Computed values

Q: What does r2SCAN+rVV10//rev-vdW-DF2 give for H2O* + I* → HI* + OH* on Si-terminated RhSi(011) (MnP-type, b < a < c) (remark: not checked against measurements)?
A: The reaction energy with each species adsorbed separately is 0.41 eV.

Q: What does ωB97M-V//PBE0-D3(BJ) give for the gas-phase reaction NbPhF4 → NbF4 + Ph (remark: not checked against measurements)?
A: The ΔH_diss(298 K) of the bond is 270.9 kJ/mol, the ΔGr at 298 K and 1 bar is 215 kJ/mol, the ΔGr at 500 K and 1 bar is 175 kJ/mol and the ΔGr at 700 K and 1 bar is 135 kJ/mol.

Task: estimate the RPBE//rev-vdW-DF2 result for the reaction Sc(cyclo[CCHCHCHCH])(Me-amd)(Cp)* → Sc(Me-amd)(Cp)* + cyclo[CCHCHCHCH]* on Al/Sc-terminated Al3Sc(111) (Me-amd: N,N'-dimethylacetamidinate) (remark: this method puts whole depositions too far uphill).
Answer: reaction energy with each species adsorbed separately -0.08 eV

Q: What does RPBE//rev-vdW-DF2 give for Al(CH2CHCH2)I2* dissociation to Al(CH2CHCH2)I* + I* on the NiAl(110) surface exposing both Al and Ni?
A: The transition-state energy referenced to the vapor-phase reactant is -0.67 eV.

Q: What does binary-encounter-Bethe (BEB) theory on Hartree-Fock orbitals with an ωB97M-V threshold give for gaseous SbHBr2 (name: dibromohydridoantimony) (remark: not checked against measurements)?
A: The total electron-impact ionization cross section at the peak is 12.7 Å² and the peak position of the electron-impact ionization cross section is 59 eV.

Task: estimate the HSE06 on r2SCAN+rVV10 geometries result for baddeleyite-type TiO2 with 5 Zr for Ti in 8 formula units (one quasi-random cell, stress-free, space group P1) (remark: not checked against measurements; the baddeleyite-type cell's phonons weren't tested).
Answer: theoretical electronic band gap 4.6 eV

Q: What does r2SCAN+rVV10 give for SiMe3F adsorbed on bare W(110) (molecular adsorption, coverage 0.88 nm⁻²)?
A: The adsorbate charge state from Bader charge analysis (net charge, electron gain negative) is -0.06 e and the adsorption-induced work function change is -1.07 eV.

Q: What does HSE06 give for O_i in alpha-Al2O3 (energetically preferred configuration in each charge state) (remark: the supercell may bias an open shell's anisotropy; it may have changed its form; not checked against measurements)?
A: The thermodynamic transition level ε(+1/0) relative to the valence band maximum under -2% biaxial strain in the (001) plane is 0.983 eV.

Task: estimate the rev-vdW-DF2 result for the reaction CH3CHCH2* → CH3CHCH* + H* on Al-terminated θ-CuAl2(001) (remark: not checked against measurements).
Answer: reaction energy with each species adsorbed separately 0.06 eV

Q: What does r2SCAN+rVV10 give for indium-doped wurtzite GaN (33.3% of cation sites) ((0001) film, -2% biaxial strain, one Ga32In16N48 SQS)?
A: The average Born effective charge of Ga perpendicular to the c axis is 2.66 e, the average Born effective charge of Ga along the c axis is 2.83 e, the average Born effective charge of In perpendicular to the c axis is 2.77 e, the average Born effective charge of In along the c axis is 2.93 e, the average Born effective charge of N perpendicular to the c axis is -2.69 e and the average Born effective charge of N along the c axis is -2.87 e.

Q: What does DD-PBE0 on HSE06 geometries give for a vacancy of B next to a vacancy of N in BN [F-43m] (charge -1, spin 1/2, about Cs symmetry, nucleus: B with 4 N at 1.48 to 1.60 Å, 3.04 Å from the atom with the most spin, mean of 2 alike)?
A: The a_iso(¹¹B) is -3.54 MHz, the dipolar hyperfine coupling T of ¹¹B (A∥ = a_iso + 2T) is 0.66 MHz, the ¹¹B nuclear quadrupole coupling eQV_zz/h is -1.17 MHz and the Voronoi spin population of the atom is -0.002 electrons.

Task: estimate the rev-vdW-DF2 result for CH3NCN adsorbed on Si-terminated CoSi2(111).
Answer: shortest interfacial N–Si bond, adsorbate N to surface Si 1.79 Å, shortest interfacial C–Co bond, adsorbate C to surface Co 1.90 Å, shortest interfacial C–Si bond, adsorbate C to surface Si 2.20 Å, shortest interfacial N–Co bond, adsorbate N to surface Co 2.17 Å, C–H bond length in the adsorbate 1.10 Å and max. C-N bond length (adsorbate) 1.46 Å

Task: estimate the ωB97M-V//ωB97X-D3(BJ) result for the electron-induced heterolytic dissociation ZnCl2(PH3) → ZnCl2⁻ + PH3⁺ in the gas phase (remark: not checked against measurements).
Answer: thermochemical threshold at 0 K 9.12 eV

Q: What does ωB97X-D3(BJ) give for the transition state of the gas-phase addition Ta((CH3)3CN)(N(CH3)2)3 + CH3OH → Ta((CH3)3CNH)(N(CH3)2)3(CH3O) (reaction path with 2S+1 = 1)?
A: The H-O distance (breaking bond) is 1.20 Å, the MBO of the breaking H–O bond is 0.49, the bond-forming Ta···O distance is 2.33 Å, the BO_Mayer(Ta–O) of the forming bond is 0.44, the bond-forming H···N distance is 1.32 Å and the BO_Mayer(H–N) of the forming bond is 0.36.

Task: estimate the r2SCAN+rVV10//rev-vdW-DF2 result for the reaction SiH2OCH(CH2N(CH3)2)(CH3)* → dmap* + SiH2* on Ni-terminated δ-Ni2Si(100) (axes b < a < c) (dmap: 1-dimethylamino-2-propoxide) (remark: the same calculation in rev-vdW-DF2 missed its lab check; a much lower path may exist).
Answer: intrinsic activation energy of the surface step, from the adsorbed reactant 1.15 eV

Q: What does PBEsol + Boltzmann transport with a constant relaxation time give for B1 YAs (after r2SCAN structural relaxation) (remark: the same calculation in r2SCAN missed its lab check on Hall coefficients for a constant mean free path; the mean Hall coefficient's sign depends on the scattering that is assumed)?
A: The ordinary Hall effect (OHE) coefficient at 295 K (weak field, negative for electrons) is -7.46 ×10⁻¹⁰ m³/C.

Task: estimate the scalar-relativistic r2SCAN result for the cobalt–barium neutral-atom pair in isolation (sign convention: + for a positive Ba end, state: lowest found).
Answer: net electric dipole at a pair distance of 0.7 Å 2.24 D, net electric dipole at a pair distance of 0.8 Å -0.07 D, net electric dipole at a pair distance of 0.9 Å 0.39 D, net electric dipole at a pair distance of 1 Å 1.66 D, net electric dipole at a pair distance of 1.1 Å 2.99 D and net electric dipole at a pair distance of 1.2 Å 4.02 D

Q: What does CCSD(T)//ωB97X-D3(BJ) give for the gas-phase ion-pair formation e⁻ + AlH2(tBu) → AlH2⁻ + tBu⁺ + e⁻ (remark: not checked against measurements)?
A: The thermochemical threshold at 0 K is 8.64 eV.

Q: What does RPBE give for the Si vacancy on Rh-terminated Pnma Rh2Si(100) (bulk-terminated, minimum-surface-energy termination) (remark: the same calculation in r2SCAN missed its lab check on pure metals' adatoms)?
A: The energy barrier to migration parallel to [010] is 1.49 eV, the ΔEf + ΔEm for diffusive transport along [010], stoichiometric crystal at 300 °C is 2.01 eV, the migration barrier perpendicular to [010] is 2.04 eV and the diffusion activation energy Q = E_f + Em across [010], stoichiometric crystal at 300 °C is 2.57 eV.

Task: estimate the RPBE result for S segregants at the asymmetric 52.2° Σ75 (3 -4 0)/(2 -11 10) grain boundary in fcc Cu (lowest-energy solute arrangement identified, 8.34 per nm²) (remark: not checked against measurements; the solute changed the boundary's structure; a lower structure may exist).
Answer: segregation energy from its most stable site in bulk Cu, mean per solute atom (negative if bound) -1.02 eV

Q: What does ωB97X-D3(BJ) give for gaseous NbCl4(SMe)⁺ (doublet, cation of: tetrachloro(methanethiolato)niobium)?
A: The length of the shortest bond between central Nb and ligand Cl is 2.213 Å, the maximum Nb–Cl distance (central atom to ligand) is 2.224 Å, the d(Nb–S) is 2.667 Å, the smallest Cl–Nb–Cl valence angle is 98 deg, the largest angle subtended at Nb by two Cl atoms is 119 deg and the minimum bond angle θ(Cl–Nb–S) is 81 deg.

Q: What does scalar-relativistic r2SCAN give for an isolated system of two neutral platinum atoms (best candidate found for the electronic ground state)?
A: The energy difference ΔE between the second-lowest and lowest electronic configurations found at a separation of 1.4 Å is 0.95 eV, the energy difference ΔE between the second-lowest and lowest electronic configurations found at a separation of 1.5 Å is 0.99 eV, the energy difference ΔE between the second-lowest and lowest electronic configurations found at a separation of 1.6 Å is 0.80 eV, the energy difference ΔE between the second-lowest and lowest electronic configurations found at a separation of 1.8 Å is 0.48 eV, the energy difference ΔE between the second-lowest and lowest electronic configurations found at a separation of 2 Å is 0.32 eV and the energy difference ΔE between the second-lowest and lowest electronic configurations found at a separation of 2.2 Å is 0.23 eV.

Task: estimate the LAK on r2SCAN geometries result for an In atom (with a share of the trapped electrons; neighbours O at 2.02, 2.20 and 2.24 Å; nearest metal In at 2.77 Å; 2.14 Å from the defect) at an O vacancy holding one H (charge -1; as H on metal; the missing O was bonded to 2 In and 1 Zn; nearest metals In at 2.1 Å, In at 2.1 Å, Zn at 2.2 Å, Zn at 2.7 Å and Zn at 3.6 Å) in amorphous InGaZnO4 of low density (4.75 g/cm³) (remark: such values missed their lab check, which had only other elements; a learned potential made the glass; metals trap two of the electrons, and in HSE06 such forms are almost never as stable as charge +1).
Answer: ¹¹⁵In nuclear quadrupole coupling constant (C_Q) -418 MHz and EFG asymmetry parameter η 0.67

Q: What does r2SCAN give for a Ga atom (bonded to 4 O; 2.31 Å from the defect) at interstitial H (charge -1; as a hydroxyl; nearest metals Ga at 2.3 Å, Zn at 2.5 Å, Zn at 2.8 Å, Zn at 2.9 Å and Zn at 3.0 Å) in Ga-Zn-O in the amorphous phase (Ga:Zn at. ratio 1:1) (remark: not checked against measurements; a learned potential made the glass; metals trap two of the electrons, and in HSE06 such forms are almost never as stable as charge +1; includes a lasting rearrangement of the glass; without the cell's charged background, about 0.2 eV higher per unit of positive charge; with the core hole its sign may differ)?
A: The Ga 1s XPS binding energy shift (initial-state approximation) referenced to the mean of all Ga sites in the defect-free film is 0.06 eV and the initial-state ΔBE(Ga 1s) vs. the same atom without the defect is -0.07 eV.